Formula, Symmetry, Case, Theory, Remark, Surface energy γ [J/m^2], experiment
SnNiAg2 (100) surface, "P4/nmm, #129", slab thickness = 4.2 Å, PET-OMat-S (machine-learned potential), -, 0.81, -
VNbO4, P21/c, "(010) surface, 4.7 Å film", r²SCAN+D3(BJ), doubtful: it includes the strain energy of another functional's geometry, 1.25, -
Al5Ni2 (11-20) surface, "R-3m, #166", slab thickness = 4.3 Å, GGA-PBE, -, 1.34, -
Nb5CN4 (110) surface, "I4/m, #87", slab thickness = 4.9 Å, GGA-PBE, doubtful: it includes the strain energy of another functional's geometry, 1.66, -
NbMo5, Cmmm, "(010) surface, 13.3 Å film", GGA-PBEsol, doubtful: it includes the strain energy of another functional's geometry, 3.11, -
inverse Heusler RuMn2Si (110) surface, "F-43m, #216", slab thickness = 4.0 Å, r²SCAN, doubtful: it includes the strain energy of another functional's geometry, 1.95, -
PtIrGe2 (100) surface, "Pmn21, #31", slab thickness = 9.1 Å, PET-MAD-S 1.6 (machine-learned potential), -, 1.53, -
WC-type TaN (11-20) surface, -, slab thickness = 4.4 Å, r²SCAN, -, 3.55, -
GaYMg (10-10) surface, "P-62m, #189", slab thickness = 6.2 Å, PET-OMAD-S (machine-learned potential), -, 1.26, -
Zn2SeTe (11-20) surface, "P3m1, #156", slab thickness = 4.2 Å, PET-OMAD-S (machine-learned potential), -, 0.25, -
Al2NP (11-20) surface, "P3m1, #156", slab thickness = 6.9 Å, vdW-DF-C09, doubtful: it includes the strain energy of another functional's geometry, 0.74, -
Ga2Al2P3As, R3m, "(11-20) surface, 7.9 Å film", DFT-LDA, doubtful: it includes the strain energy of another functional's geometry, 0.96, -
hexagonal CdTe (10-10) surface, "P63mc, #186", slab thickness = 15.7 Å, DFT-LDA, -, 0.32, -
CoAsP (100) surface, "P21, #4", slab thickness = 5.2 Å, PET-OMat-S (machine-learned potential), -, 0.80, -
VTaO5 (010) surface, "P21/m, #11", slab thickness = 5.6 Å, PBE+U, doubtful: it includes the strain energy of another functional's geometry, 0.53, -
SnHfO4 (100) surface, "Cmmm, #65", slab thickness = 6.8 Å, CHGNet 0.3.0 (machine-learned potential), -, 0.74, -
hexagonal LaCl3 (10-10) surface, -, slab thickness = 13.2 Å, GGA-PBE, -, 0.12, -
CdPbTe2 (11-20) surface, "R-3m, #166", slab thickness = 6.6 Å, DFT-LDA, doubtful: it includes the strain energy of another functional's geometry, 0.53, -
Fe2KAs2 (101) surface, "I4/mmm, #139", slab thickness = 7.1 Å, PET-OMat-S (machine-learned potential), -, 0.80, -
zinc-blende GaP, F-43m, "(110) surface, 11.5 Å film", GGA-PBE, -, 0.74, "surface energy = 1.9 J/m² (zinc-blende, (110) face)"
MoW3Ta2 (010) surface, "Cmm2, #35", slab thickness = 6.8 Å, GGA-PBEsol, -, 3.24, -
face-centered cubic Pt (001) surface, -, slab thickness = 7.8 Å, DFT-LDA, -, 2.40, Pt (Fm-3m): mean surface energy = 2.28 J/m² (solid at melting point)
cubic CdS (110) surface, "F-43m, #216", slab thickness = 18.5 Å, DFT-LDA, -, 0.60, -
TiHf2C3 (10-10) surface, "P-3m1, #164", slab thickness = 5.5 Å, GGA-PBEsol, -, 4.08, -